Computed values

AlMg3NaS5 in Cm
functional: r2SCAN+rVV10
formation energy per atom: -1.53 eV atom⁻¹